Calculated properties

| Crystal | Symmetry | Method | ΔH_mix relative to Fe₂Pd₃Zn (P4/mmm) and Fe₂Pd₃Ag (P4/mmm) [meV/atom] | Hill-averaged Poisson ratio | Polycrystalline P-wave velocity [km/s] | Transverse elastic wave velocity in the polycrystal [km/s] | Debye characteristic temperature from elastic data [K] |
|---|---|---|---|---|---|---|---|
| Fe₄Pd₆ZnAg | I4/mmm | DFT (PBEsol) | 4.158 | 0.322 | 5.136 | 2.634 | 366.9 |